| formula | space group | system | theory | remark | result |
|---|---|---|---|---|---|
| Ba2SmCu3O6 | P4/mmm | - | HSE06 | 4f moments left out | maximum absolute site-projected moment within Cu spheres 0.67 μB |
| Sc5Ag3 | P63/mcm | - | r²SCAN | - | spectral reflectance R(λ) at 450 nm 49 %; spectral reflectance R(λ) at 550 nm 50 %; spectral reflectance R(λ) at 633 nm 56 %; spectral reflectance R(λ) at 650 nm 57 % |
| ThVN3 | P1 | - | r²SCAN | - | nearest-neighbour bond length d(V–N) 1.79 Å; nearest-neighbour bond length d(Th–N) 2.34 Å |
| SrMnIrSi2 | I-4m2 | - | r²SCAN | - | Bader partial charge averaged over Sr sites 1.35 e; Bader partial charge averaged over Mn sites 0.50 e; Bader partial charge averaged over Ir sites -1.66 e; Bader partial charge averaged over Si sites -0.10 e |
| Ni5Pt6As | Immm | - | r²SCAN | - | resistivity × MFP, worst axis 13.8 ×10⁻¹⁶ Ω m²; current spin polarization 53 % |
| Ti10MnSb5 | I422 | - | r²SCAN | - | theoretical bandgap energy 0.00 eV |
| CsIO3 (caesium iodate) | R3m | - | r2SCAN shifted to the HSE06 gap | - | direct absorption onset at α = 1 μm⁻¹ 4.31 eV; theoretical absorption edge offset above E_g 0.01 eV; direct absorption onset at α = 10 μm⁻¹ 4.82 eV; direct-transition absorption coefficient α(589 nm) 0.00 per μm; ideal solar cell efficiency for a 0.5 μm thick absorber with direct absorption only 0.0 % |
| Tl2PuSnTe4 | P2/m | Mössbauer signal from 119Sn nuclei | r2SCAN+rVV10 | - | Sn isomer shift δ (vs. CaSnO3 or SnO2) 3.17 mm/s; quadrupole splitting (QS) at the Sn site -0.37 mm/s; Sn-site V_zz 4.40 ×10²¹ V/m²; Sn quadrupolar asymmetry parameter η_Q 0.21 |
| Y7Ni2Zn | P4/mbm | - | r²SCAN | - | net magnetization 0.07 μB/atom |
| VS (vanadium(II) sulfide) | P-6m2 | - | r²SCAN | - | resistivity × MFP, worst axis 14.3 ×10⁻¹⁶ Ω m² |
| BaIn3Sn | Imm2 | - | r²SCAN | - | K_0 40 GPa |
| Pd7AlP2Te2 | I4/mmm | - | r²SCAN | - | density of states at the Fermi level with spin-orbit coupling 0.25 per eV per atom |